double perovskite Sr$_{2}$FeReO$_{6}$ in I4/m, (100) surface, t$_{film}$ = 11.0 Å by PBEsol (remark: doubtful) -> work function 3.83 eV
GdFeO3-type BiMnO$_{3}$, (100) surface, t$_{film}$ = 11.2 Å by PBEsol -> work function 4.51 eV
Mg$_{3}$Y$_{3}$Rh$_{2}$Zn in P-62m, (10-10) surface, t$_{film}$ = 6.4 Å by SOGGA -> work function 3.17 eV
CaMgCu in P-62m, (10-10) surface, t$_{film}$ = 19.5 Å by HSE06 -> work function 2.79 eV
CaMgCu2P2 in P-3m1, (11-20) surface, 5.9 Å film by LDA -> work function 4.26 eV
La$_{3}$W$_{2}$N$_{6}$ in I4/mmm, (101) surface, t$_{film}$ = 3.9 Å by r2SCAN+SOC -> work function 2.21 eV
YOs$_{2}$Si$_{2}$ in I4/mmm, (100) surface, t$_{film}$ = 6.2 Å by PBEsol -> work function 4.49 eV
Co$_{3}$Pt$_{5}$ in P4/mmm, (110) surface, t$_{film}$ = 3.8 Å by PBEsol -> work function 5.48 eV